Simulation summary

LDA predicts that CuInIr4O8 (F-43m) has a density of states within about 0.4 eV of the Fermi energy of 0.329 states/eV per atom.